Calculations on hexagonal Y$_3$ZnIn$_3$Ge$_2$ [P-62m, hexagonal] with r2SCAN yield an absorption of a small sphere in water (400 to 700 nm) of 11 μm²/μm³ and an absorption of a small sphere in water (700 to 1350 nm) of 3.6 μm²/μm³.